Simulation summary

PBEsol ΔSCF on r2SCAN+rVV10 geometries predicts that an O atom (bonded to C and Si, and to Ti of the surface; one of 2 alike) of intact adsorbed Si(nPr)(OMe)3 on hydroxylated anatase TiO2(001) at a terminal OH coverage of 4.7 nm⁻² (coverage 0.78 per nm²) (remark: not checked against measurements; the real surface's full reconstruction is left out) has a core-level O 1s binding-energy shift (relative to O bonded to C and Si in gaseous Si(nPr)(OMe)3) of -0.24 eV. r2SCAN ΔSCF on HSE06 geometries gives an O atom (bonded to 1 H at 0.96 Å and 3 Hf at 2.18 to 2.25 Å; bonded to the added H; 5.9 Å into the monoclinic HfO2 from the interface) at interstitial H (charge +1; 5.6 Å into the monoclinic HfO2 from the interface) in a stack of m-HfO2(001) on a-SiO2 (remark: atoms' shifts narrowly missed their lab check; one small model of the interface) an O 1s XPS chemical shift from the mean line inside the monoclinic HfO2 layer of the defect-free stack of 2.31 eV. PBEsol ΔSCF on HSE06 geometries gives an O atom (bonded to 1 Ga at 1.80 Å, 1 In at 2.07 Å and 1 Zn at 2.16 Å; 4.2 Å from the defect's centre; 5.0 Å into the amorphous InGaZnO4 from the interface) at C on O's site with added H (charge +7; 2.8 Å into the amorphous InGaZnO4 from the interface) in a stack of amorphous Al2O3 on amorphous InGaZnO4 (remark: atoms' shifts narrowly missed their lab check; one small model of the interface; includes a wider rearrangement of the stack; an unsure alignment; atoms move off their sites) a core-level shift (CLS) of O 1s from its mean binding energy inside the pristine (defect-free) amorphous InGaZnO4 of 0.55 eV, an O 1s initial-state shift with respect to the average binding energy in the interior of the amorphous InGaZnO4 without the defect of 0.52 eV and a final-state contribution to the O 1s core-level shift relative to the mean line inside defect-free amorphous InGaZnO4 of 0.03 eV. HSE06 ΔSCF on r2SCAN geometries predicts that an O atom (neighbours Ga at 1.88 Å (which has 4 O), Ga at 1.88 Å (4 O), Ga at 1.94 Å (4 O); 2.22 Å from the defect) at an O vacancy (charge +2; the missing O was bonded to 2 In and 2 Ga; nearest metals Ga at 1.7 Å, Ga at 2.2 Å, In at 2.5 Å, In at 2.9 Å and Ga at 3.1 Å) in amorphous In-Ga mixed oxide with a molar In-to-Ga ratio of 1:5 (remark: not checked against measurements; a learned potential made the glass; includes a lasting rearrangement of the glass; without the cell's charged background, about 0.2 eV higher per unit of positive charge) has an O 1s chemical shift in binding energy, referenced to the average of all O sites in the defect-free film of 1.12 eV. r2SCAN ΔSCF predicts that an O atom (neighbours Ga at 1.84 Å (which has 4 O), Ga at 1.87 Å (4 O), Ga at 1.94 Å (4 O)) in glassy Ga2O3 (defect-free, quenched sample 7) (remark: not checked against measurements; a learned potential made the glass) has an O 1s chemical shift in binding energy, referenced to the average of all O sites in the defect-free film of 0.79 eV. r2SCAN ΔSCF on HSE06 geometries predicts that an O atom (bonded to 1 H at 0.96 Å, 1 Zn at 1.99 Å, 1 In at 2.17 Å and 1 Hf at 2.36 Å; bonded to the added H; 0.1 Å into the amorphous InGa3Zn2O8 from the interface) at a Ga vacancy with added 2 H (charge +2; spin moment 1 μB; 2.3 Å into the amorphous InGa3Zn2O8 from the interface) in a stack of amorphous InGa3Zn2O8 capped with amorphous HfO2 (remark: atoms' shifts narrowly missed their lab check; one small model of the interface; the mean of any spin-split line; includes a wider rearrangement of the stack; an unsure alignment; atoms move off their sites; the passivant doesn't stay bonded at the defect) has a core-level shift (CLS) of O 1s from its mean binding energy inside the pristine (defect-free) amorphous InGa3Zn2O8 of 1.64 eV. HSE06 ΔSCF gives an O atom (bonded to 1 Si at 1.69 Å and 2 Al at 1.87 to 1.88 Å; 2.8 Å from the defect's centre; 0.1 Å into the amorphous SiO2 from the interface) at an O vacancy with added 2 H (charge +2; 1.8 Å into the amorphous Al2O3 from the interface) in a stack of amorphous SiO2 capped with amorphous Al2O3 (remark: atoms' shifts narrowly missed their lab check; one small model of the interface; includes a wider rearrangement of the stack) a defect-induced shift in the O 1s binding energy of the same atom of 1.71 eV. HSE06 ΔSCF gives an O atom (bonded to 3 Al at 1.78 to 2.05 Å; 2.3 Å from the defect's centre; 3.4 Å into the amorphous Al2O3 from the interface at the Ga face (0001) of Al0.25Ga0.75N) at an O vacancy (charge 0; 2.7 Å into the amorphous Al2O3 from the interface at the Ga face (0001) of Al0.25Ga0.75N) in a stack of Al2O3-covered Al0.25Ga0.75N(0001) (remark: atoms' shifts narrowly missed their lab check; one small model of the interface; the glass has partly ordered; atoms move off their sites) a defect-induced shift in the O 1s binding energy of the same atom of 0.08 eV. PBEsol ΔSCF on r2SCAN+rVV10 geometries gives an O atom (in OH; bonded to H, and to 3 La of the surface; donating an H bond to O) of reacted H2O2 (split into 2 × OH (on La)) on clean h-La2O3(0001) surface (coverage 0.83 per nm²) (remark: its lab check passed, but had no case like this; the substrate's O line converged slowly; other products may be lower; a little less sure, as it converged slowly) an O 1s relative binding energy (substrate line set to zero) of 1.80 eV. PBEsol ΔSCF on HSE06 geometries gives an O atom (bonded to 1 Si at 1.62 Å and 1 Al at 1.70 Å with an angle of 139°; bonded to the added Al; at the Si0.75Ge0.25/SiO2 interface at the channel's upper face) at a Si dangling bond (backed by one Ge, one O and one Si) with Al in place of the Si (charge 0; 0.7 Å into the Si0.75Ge0.25 from the Si0.75Ge0.25/SiO2 interface at the channel's upper face) in a stack of HfO2/SiO2/strained-Si0.75Ge0.25(001) stack (Si in-plane lattice parameter) (remark: atoms' shifts narrowly missed their lab check; one small model of the interface; the alloy is an ordered stand-in) a defect-induced shift in the O 1s binding energy of the same atom of -0.63 eV, an O 1s chemical shift due to initial-state effects, relative to the same atom in the defect-free system of -0.61 eV and a contribution of final-state screening to the oxygen 1s XPS shift compared with the same atom without the defect of -0.02 eV. LAK ΔSCF on r2SCAN geometries predicts that an O atom (neighbours Ga at 1.82 Å (which has 4 O), Zn at 1.91 Å (3 O), Zn at 2.04 Å (5 O); 3.03 Å from the defect) at an O vacancy holding one H (charge -1; as H on metal; the missing O was bonded to 3 In and 1 Zn; nearest metals Zn at 2.1 Å, In at 2.3 Å, In at 2.5 Å, In at 2.5 Å and In at 2.8 Å) in amorphous InGaZnO4 of low density (5.53 g/cm³) (remark: not checked against measurements; a learned potential made the glass; it may ionize in a larger cell; metals trap two of the electrons, and in HSE06 such forms are almost never as stable as charge +1; without the cell's charged background, about 0.2 eV higher per unit of positive charge) has an O 1s chemical shift in binding energy, referenced to the average of all O sites in the defect-free film of -0.63 eV. r2SCAN ΔSCF predicts that a hydroxyl's O at interstitial H (charge -1; with two electrons trapped on metals) in amorphous In-Ga-Zn oxide (In:Ga:Zn = 2:1:2) (remark: a learned potential made the glass; without the cell's charged background, about 0.2 eV higher per unit of positive charge; most sites may ionize in a larger cell; some sites aren't minima in HSE06; most sites include a lasting rearrangement of the glass; most sites are probably less stable than at charge +1) has an O 1s core-level binding energy shift relative to the O average in the defect-free film, averaged over the 6 sites bonded to 1 In and 2 Zn of 1.01 eV. r2SCAN ΔSCF predicts that an O atom (neighbours Ga at 1.83 Å (which has 4 O), Zn at 1.95 Å (4 O), Zn at 1.96 Å (4 O); 3.17 Å from the defect) at an O vacancy holding one H (charge -1; as H on metal; the missing O was bonded to 2 Ga and 1 Zn; nearest metals Ga at 1.8 Å, Ga at 1.8 Å, Zn at 2.4 Å, Zn at 3.0 Å and Zn at 3.3 Å) in amorphous Ga-Zn oxide (Ga:Zn = 1:1) (remark: not checked against measurements; a learned potential made the glass; metals trap two of the electrons; without the cell's charged background, about 0.2 eV higher per unit of positive charge) has an O 1s chemical shift in binding energy, referenced to the average of all O sites in the defect-free film of -0.55 eV. r2SCAN ΔSCF on r2SCAN+rVV10 geometries gives an O atom (bonded to H and C, and to Zn of the surface; donating an H bond to S) of intact adsorbed MeOH on bare zinc-blende ZnS(110) (coverage 0.82 per nm²) (remark: not checked against measurements) an O 1s XPS chemical shift referenced to gaseous methanol (O bonded to H and C) of -0.25 eV, an initial-state part of the O 1s shift (relative to O bonded to H and C in gaseous MeOH) of 1.98 eV and a final-state (screening) part of the O 1s shift (relative to O bonded to H and C in gaseous MeOH) of -2.23 eV. HSE06 ΔSCF on r2SCAN+rVV10 geometries predicts that an O atom (bonded to H and C, and to Hf of the surface; accepting an H bond from N, donating an H bond to O) of intact adsorbed iPrOH on aminated monoclinic HfO2(001), with 3.8 bridging NH2 and 3.8 bridging OH per nm² (coverage 0.95 per nm²) (remark: not checked against measurements; the surface is metastable, as it has a lower form) has a ΔBE of O 1s with respect to O bonded to H and C in isolated gas-phase iPrOH of -0.77 eV. HSE06 ΔSCF predicts that an O atom (bonded to 3 Al at 1.74 to 1.91 Å and 1 Zn at 2.05 Å; 2.4 Å from the defect's centre; 2.1 Å into the amorphous Al2O3 from the interface) at an O vacancy (charge 0; 0.1 Å into the amorphous Al2O3 from the interface) in a stack of amorphous InGaZn4O7 capped with amorphous Al2O3 (remark: atoms' shifts narrowly missed their lab check; one small model of the interface; includes a wider rearrangement of the stack) has a core-level shift (CLS) of O 1s from its mean binding energy inside the pristine (defect-free) amorphous Al2O3 of -0.05 eV. r2SCAN ΔSCF gives an O atom (of a hydroxyl; neighbours Zn at 1.99 Å (which has 4 O), In at 2.15 Å (5 O), Zn at 2.32 Å (5 O); H at 0.987 Å; 0.99 Å from the defect) at interstitial H (charge +1; as a hydroxyl; nearest metals Zn at 2.3 Å, Zn at 2.4 Å, In at 2.7 Å, Zn at 2.9 Å and In at 2.9 Å) in amorphous In-Zn oxide (In:Zn = 2:1) (remark: a learned potential made the glass; without the cell's charged background, about 0.2 eV higher per unit of positive charge) an O 1s chemical shift in binding energy, referenced to the average of all O sites in the defect-free film of 1.80 eV. r2SCAN ΔSCF on r2SCAN+rVV10 geometries predicts that an O atom (bonded to C, and to Al of the surface) of intact adsorbed acetylacetone (enol) on hydroxyl-terminated alpha-Al2O3(1-102) with 4.1 terminal and 4.1 bridging OH groups per square nanometer (coverage 0.82 per nm²) (remark: not checked against measurements; at best metastable, as a reacted form is lower) has an O 1s core-electron binding energy (CEBE) shift referenced to O attached to C in an isolated Hacac molecule of 0.05 eV, an initial-state part of the O 1s shift (relative to O bonded to C in gaseous Hacac) of 1.01 eV and a ΔBE_fs(O 1s) relative to O bonded to C in gas-phase Hacac of -0.96 eV. PBEsol ΔSCF on r2SCAN geometries gives the (Mg_Hf–Ti_Hf) defect complex in ordered Hf0.5Zr0.5O2 (space group Pc) (polar orthorhombic phase, Hf and Zr in alternate (001) planes, charge -2, atom: O with 1 Ti at 1.80 Å, 1 Zr at 2.21 Å and 1 Mg at 2.30 Å, 1.8 Å from the defect) (remark: such values missed their lab check) an O 1s XPS chemical shift vs. the equivalent site in the defect-free crystal of -0.41 eV and a ΔE_B(O 1s) relative to the perfect-crystal O site average of -0.64 eV. PBEsol ΔSCF on r2SCAN geometries predicts that an O atom (bonded to 3 Al at 1.70 to 1.86 Å; 2.7 Å from the defect's centre; 3.3 Å into the amorphous Al2O3 from the electrode's outer plane) at interstitial O (1.4 Å outside the electrode's outer plane) in a stack of amorphous Al2O3 between W(110) electrodes with 6.2 more O per nm² (remark: atoms' shifts narrowly missed their lab check; one small model of the interface; the stack has a lower, rebuilt form) has a defect-induced shift in the O 1s binding energy of the same atom of -0.27 eV, an O 1s chemical shift due to initial-state effects, relative to the same atom in the defect-free system of -0.32 eV and a contribution of final-state screening to the oxygen 1s XPS shift compared with the same atom without the defect of 0.05 eV. LAK ΔSCF on r2SCAN geometries predicts that an O atom (of a hydroxyl; neighbours Zn at 1.95 Å (which has 4 O), Zn at 2.02 Å (4 O), Zn at 2.30 Å (5 O); H at 0.974 Å; 0.97 Å from the defect) at interstitial H (charge -1; as a hydroxyl; nearest metals Zn at 2.6 Å, Zn at 2.6 Å, Zn at 2.6 Å, Ga at 2.7 Å and Zn at 2.7 Å) in amorphous indium gallium zinc oxide with an atomic ratio of In:Ga:Zn = 1:3:6 (remark: a learned potential made the glass; metals trap two of the electrons, and in HSE06 such forms are almost never as stable as charge +1; includes a lasting rearrangement of the glass; without the cell's charged background, about 0.2 eV higher per unit of positive charge) has an O 1s chemical shift in binding energy, referenced to the average of all O sites in the defect-free film of 0.97 eV. r2SCAN ΔSCF on HSE06 geometries gives an O atom (bonded to 1 S at 1.64 Å and 2 Hf at 2.10 to 2.29 Å; bonded to the added S; 1.7 Å into the amorphous HfO2 from the interface) at an O vacancy with added S (charge +2; 2.6 Å into the amorphous HfO2 from the interface) in a stack of amorphous HfO2 on amorphous In2O3 (remark: atoms' shifts narrowly missed their lab check; one small model of the interface; includes a wider rearrangement of the stack) a defect-induced shift in the O 1s binding energy of the same atom of 2.43 eV. HSE06 ΔSCF on r2SCAN+rVV10 geometries gives an O atom (bonded to 2 Si of the surface; one of 2 alike) of reacted RuO4 (split into HORu (with H from the slab, on C) and 3 × O (on Si)) on fully CH3-functionalized Si(111), one CH3 per top-layer atom (coverage 0.87 per nm²) (remark: not checked against measurements; other products may be lower) an O 1s BE shift (reference: O attached to Ru in RuO4 vapor) of -4.48 eV. HSE06 ΔSCF on r2SCAN geometries predicts that an O atom (neighbours In at 2.04 Å (which has 4 O), In at 2.12 Å (5 O), In at 2.15 Å (5 O); 2.58 Å from the defect) at an O vacancy (charge +2; the missing O was bonded to 3 In; nearest metals In at 2.4 Å, In at 2.5 Å, In at 3.0 Å, Zn at 3.1 Å and In at 3.2 Å) in amorphous indium gallium zinc oxide with an atomic ratio of In:Ga:Zn = 3:1:1 (remark: not checked against measurements; a learned potential made the glass; without the cell's charged background, about 0.2 eV higher per unit of positive charge) has an O 1s chemical shift in binding energy, referenced to the average of all O sites in the defect-free film of 0.29 eV.